First-principles data

| Formula | Symmetry | Theory | E_form [eV atom⁻¹] |
|---|---|---|---|
| rhombohedral HfTiRu4Ge2 | No. 166 | r²SCAN | -0.72 |
| tetragonal Ta2WRe4Al | No. 139 | r²SCAN | -0.33 |
| trigonal As7Cl3 | No. 147 | r2SCAN+rVV10 | -0.34 |
| triclinic KAsO3 (potassium metaarsenate) | No. 2 | r²SCAN | -1.65 |
| trigonal KNa2Sc4Cu5Sn5 | No. 156 | r2SCAN+rVV10 | -0.42 |
| orthorhombic ScAl3C3 | No. 62 | r2SCAN+rVV10 | -0.51 |
| orthorhombic TlCu3Te3 | No. 63 | r²SCAN | -0.13 |
| hexagonal Ba2AgAsSe | No. 194 | r2SCAN+rVV10 | -1.52 |
| cubic Ag2ZnBr4 | No. 227 | r²SCAN | -0.69 |
| monoclinic ZnIn2(P2S6)2 | No. 13 | r2SCAN+rVV10 | -0.50 |
| rhombohedral Ba2NiNbO6 | No. 166 | r2SCAN+U | -2.71 |
| cubic Y2NiIr | No. 225 | r²SCAN | -0.63 |
| rhombohedral CdZn3Ga4Sb4Te4 | No. 160 | r2SCAN+rVV10 | -0.35 |
| tetragonal LiCuZnGeS4 | No. 82 | HSE | -0.80 |
| rhombohedral Pd4Pt11Hg2Bi12Te2 | No. 166 | r2SCAN+rVV10 | -0.25 |
| triclinic Sn7Ge15IrO44(PO4) | No. 1 | r2SCANh | -1.75 |